When substitutional As on the N site complexed with substitutional Be on the Ga site (AsN–BeGa) in wurtzite GaN (Q = 0, S = 1/2, point group ~Cs) is calculated with r²SCAN on HSE06 geometries, the integrated spin density summed over all As sites is 0.43 electrons, the integrated spin density summed over all Be sites is 0.07 electrons, the integrated spin density summed over all Ga sites is 0.07 electrons and the integrated spin density summed over all N sites is 0.44 electrons.

We ran r²SCAN on HSE06 geometries on antisite Ga on the As sublattice complexed with substitutional Si on the As site (GaAs–SiAs) in zincblende AsGa (spin-1/2 center with charge 0 and roughly C1 symmetry) (remark: sensitive to the k-mesh) and found that its integrated spin density summed over all As sites is 0.45 electrons, its integrated spin density summed over all Ga sites is 0.54 electrons and its integrated spin density summed over all Si sites is 0.01 electrons.